Simulation summary

r2SCAN+U+rVV10 run on CaVBr4 in C2/m finished: average Bader volume of Ca = 13.3 Å3, average Bader volume of V = 12.7 Å3, average Bader volume of Br = 36.6 Å3
r2SCAN run on La₁₁Co₄In₉ in P2/m finished: average Bader volume of La = 25.1 Å3, average Bader volume of Co = 21.8 Å3, average Bader volume of In = 33.0 Å3